Computed values

Crystal; Space group; Case; Functional; Length of the shortest H–Hf bond at the defect center in a supercell of 96 lattice sites with single-k-point sampling [angstrom]
o-HfO2; Pca2_1; defect pair of interstitial H and Al substituting for Hf, q = -2, point group C1; HSE06 at r2SCAN's lattice; 1.988